According to DFT (PBEsol), a zinc-blende GaSb(110) slab (F4̄3m) (8.6 Å film) has a specific surface energy of 0.6 J/m^2. According to DFT (LDA), a two-dimensional (2D) nanosheet of monoclinic MnZnBr₄ (P2/m) (1 layer) has an ionization potential (IP) of 6.0 eV.